Simulation summary

Fr2AgInCl6 in Fm-3m
functional: r2SCAN+rVV10
band centre from the valence band top (filled shells, Cl 3p): -2.13 eV

Tl2Mn3Br8 in C2/m
functional: r2SCAN+U+rVV10
band centre from the valence band top (filled shells, Br 4p): -2.13 eV

Ca2HgUS6 in R3
functional: r2SCAN+rVV10
band centre from the valence band top (filled shells, S 3p): -1.45 eV

Cs2AgCeCl6 in Fm-3m
functional: r2SCAN+U
band centre from the valence band top (filled shells, Ce 4f): -0.20 eV
electrons per atom (filled shells, Cl 3p): 5.6
band centre from the valence band top (filled shells, Cl 3p): -3.23 eV

Sr2Cu2NpS5 in C2/m
functional: r2SCAN
band centre from the valence band top (filled shells, S 3p): -3.09 eV

Ca3Ga2As4 in C2/c
functional: r2SCAN
band centre from the valence band top (filled shells, As 4p): -2.49 eV

CsGaAsH in P3m1
functional: r2SCAN+rVV10
band centre from the valence band top (filled shells, As 4s): -9.79 eV
electrons per atom (filled shells, As 4p): 3.9
band centre from the valence band top (filled shells, As 4p): -1.56 eV
electrons per atom (filled shells, H 1s): 1.3
band centre from the valence band top (filled shells, H 1s): -3.89 eV

KZnNpS3 in Cmcm
functional: r2SCAN+rVV10
band centre from the valence band top (filled shells, Np 5f): -0.83 eV
electrons per atom (filled shells, S 3p): 4.9
band centre from the valence band top (filled shells, S 3p): -3.72 eV

LiBiSeS in R3m
functional: r2SCAN
band centre from the valence band top (filled shells, S 3p): -2.30 eV

TlBaFe2Br8 in P1
functional: r2SCAN+U+rVV10
band centre from the valence band top (filled shells, Fe 3d): -4.98 eV
electrons per atom (filled shells, Br 4p): 5.5
band centre from the valence band top (filled shells, Br 4p): -2.29 eV

RbLaSe2 in P63/mmc
functional: r2SCAN+rVV10
band centre from the valence band top (filled shells, Se 4p): -0.97 eV

RbLuS2 in R-3m
functional: r2SCAN+rVV10
band centre from the valence band top (filled shells, S 3p): -1.67 eV